DFT results

[DFT (r2SCAN)] F5 In1 Sr1 in C2/c, No. 15, (110) surface, F termination above F and Sr, from the bulk band edges: electron affinity χ = 3.09 eV
[hybrid DFT (HSE06)] Cu1 S1 Se2 Sr1 Y1 in Cmcm, No. 63, (130) surface, Cu termination above SrS, from the bulk band edges: electron affinity χ = 2.80 eV
[r2SCAN+rVV10] Cl4 Cs3 Np1 O2 in C2/c, No. 15, (11-1) surface, Cs2Cl termination above 2 Cl, from the bulk band edges: electron affinity χ = 2.49 eV
[DFT (r2SCAN)] Ru3 Sb2 Zr2 in R3m, No. 160, (10-11) surface, Zr termination above Ru, Sb, Ru, Zr and Ru, from the bulk band edges: electron affinity χ = 2.28 eV
[hybrid DFT (HSE06)] SrMg2O3 in Immm, (010) surface, ending in SrMg2O3 over SrMg2O3, from the bulk band edges: electron affinity χ = 0.66 eV
[hybrid DFT (HSE06)] Mg6 O8 Sn1 in Fm-3m, No. 225, (100) surface, Mg2SnO4 termination above O, from the bulk band edges: electron affinity χ = 0.94 eV
[hybrid DFT (HSE06)] BiCd2O2(AsO4) in Cmc21, (010) surface, ending in 2 O over OAs, from the bulk band edges: electron affinity χ = 4.00 eV
[r2SCAN+rVV10] Bi1 In1 S3 in P21/m, No. 11, (001) surface, S termination above Bi, from the bulk band edges: electron affinity χ = 4.65 eV
[DFT (r2SCAN)] B1 La6 N3 O6 in Cmcm, No. 63, (010) surface, 2 O termination above LaN, from the bulk band edges: electron affinity χ = 2.94 eV
[DFT (r2SCAN)] Rh1 Sc1 Zn4 in F-43m, No. 216, (100) surface, Rh termination above 2 Zn, from the bulk band edges: electron affinity χ = 3.73 eV
[r2SCAN+rVV10] Na1 P15 in P-1, No. 2, (1-10) surface, a half-occupied layer of Na termination above P, from the bulk band edges: electron affinity χ = 3.43 eV
[hybrid DFT (HSE06)] Ge5Si11 in P1, (001) surface, ending in half a plane of Ge over Si, Ge and Ge, from the bulk band edges: electron affinity χ = 4.01 eV
[hybrid DFT (HSE06)] Bi1 Gd1 O4 in C2/c, No. 15, (110) surface, O termination above Bi, from the bulk band edges: electron affinity χ = 4.22 eV
[hybrid DFT (HSE06)] double perovskite Ca2CoTeO6, (001) surface, a half-occupied layer of Ca2O2 termination above 2 O, from the bulk band edges: electron affinity χ = 1.20 eV
[DFT (r2SCAN)] B2 Be2 Ca1 F1 Na1 O6 in Cc, No. 9, (010) surface, Be2O (out of Be2B2O2) termination above F, O, O, B2O (out of Be2B2O2) and O, from the bulk band edges: electron affinity χ = 1.25 eV
[hybrid DFT (HSE06)] Cl10 K4 O1 W2 in I4/mmm, No. 139, (114) surface, OCl2 (out of OCl4) termination above Cl, from the bulk band edges: electron affinity χ = 3.89 eV